SnGe2 (space group No. 44), single silicon impurity atom; r2SCAN; heat of solution of Si on Ge's site: 0.08 eV; heat of solution of Si on Ge's site at saturation: 0.08 eV; change of volume by one atom of Si on Ge's site: -4.3 Å³